| Formula | System | Method | Force on SiHCl2 at 18.39 fs (positive back toward the surface) [eV/Å] | Force on SiHCl2 at 35.99 fs (positive back toward the surface) [eV/Å] | Force on SiHCl2 at 57.99 fs (positive back toward the surface) [eV/Å] | Force on SiHCl2 at 86.59 fs (positive back toward the surface) [eV/Å] | Force on SiHCl2 at 126.19 fs (positive back toward the surface) [eV/Å] | Force on SiHCl2 at 220.79 fs (positive back toward the surface) [eV/Å] |
|---|---|---|---|---|---|---|---|---|
| Si(111), with one H on each top Si atom, then modified (added HCl: 5.2 per nm²) | recoil ejection of SiHCl2 from the surface, kick along the outward normal to the group SiHCl2 as a whole, which has 1 Si-Si bond to the surface and whose Si lies 2.82 Å below the highest atom, 1.15 nm² cell at 0 K, one trajectory after a recoil of 4.954 eV | r2SCAN molecular dynamics | 2.04 | 2.11 | 1.96 | 1.77 | 1.62 | 0.03 |